Calculated properties

[r²SCAN+rVV10] Zn3CdTe4 (space group P-43m): rms displacement along one axis at 0 K (Cd) = 0.046 Å, rms displacement along one axis at 0 K (Zn) = 0.051 Å, rms displacement along one axis at 0 K (Te) = 0.040 Å